Q: What does DD-PBE0 give for an O vacancy holding one H in amorphous InGaZnO4 of low density (5.53 g/cm³) (remark: a learned potential made the glass; not checked against measurements)?
A: The standard deviation over sites of the reaction energy per H for filling the vacancy from H<sub>2</sub> gas, charge state 0 empty and +1 filled, Fermi level at the CBM is 0.42 eV and the standard deviation over sites of the reaction energy per H for filling the vacancy from H<sub>2</sub> gas, charge state +2 empty and +1 filled, Fermi level at the CBM is 0.44 eV.

Q: What does DD-PBE0 give for an O vacancy holding two H in amorphous In-Zn oxide (In:Zn = 1:5) (remark: a learned potential made the glass; not checked against measurements)?
A: The standard deviation over sites of the reaction energy per H for filling the vacancy from H<sub>2</sub> gas, charge state 0 empty and 0 filled, Fermi level at the CBM is 0.14 eV and the standard deviation over sites of the reaction energy per H for filling the vacancy from H<sub>2</sub> gas, charge state +2 empty and 0 filled, Fermi level at the CBM is 0.20 eV.